Simulation summary

| compound | case | method | remark | ¹⁷O C_Q [MHz] |
|---|---|---|---|---|
| amorphous InGaZnO4 of low density (4.75 g/cm³) | O atom (bonded to 1 In, 1 Ga and 1 Zn at 1.87 to 2.20 Å), defect-free, quenched sample 7 | HSE06 on r2SCAN geometries | such values missed their lab check; a learned potential made the glass | -3.05 |